* CrReO3F2 (space group P21/m): DFT (r2SCAN) net magnetic moment 0.43 μB per atom